Computed values

crystal; symmetry; system; method; remark; substitution energy E_sub [eV]
Cr3MnGa2; P4mm; Sn substituting for Ga (next to 6 Cr, 4 Ga and 4 Mn), 1 in 8; r2SCAN; -; 1.33
BaIr2BP; I4mm; Ga substituting for B, 1 in 5; r²SCAN+SOC; -; -0.25
TaPtSSe3; P3m1; As substituting for Se (site 3 of 3), 1 in 12; MS1; doubtful: it includes the strain energy of another functional's geometry; 0.83
chalcopyrite ZnGeAs2; -; In replacing Ge (In_Ge), site fraction 1/10; r²SCAN+D3(BJ); doubtful; 0.05
Hf6PdIn2; P-62m; Sn replacing In (Sn_In), site fraction 1/6; LDA; doubtful: it includes the strain energy of another functional's geometry; -0.83
Sr2Ca6Ir; Fm-3m; Zr replacing Ca (Zr_Ca), site fraction 1/24; BEEF-vdW; doubtful: it includes the strain energy of another functional's geometry; 1.21
fluorite-type PtAl2; Fm-3m; Lu substituting for Pt, 1 in 16; PBEsol; -; 3.10
Cd3Hg4STe6; P1; In replacing Hg (In_Hg) (site 2 of 4), site fraction 1/8; r²SCAN+D3(BJ)-ATM+SOC; doubtful: it includes the strain energy of another functional's geometry; 0.14